Simulation summary

* Sc2MnPtC (P4/mmm, No. 123): DFT (r2SCAN) density of states at the Fermi energy 0.33 per eV per atom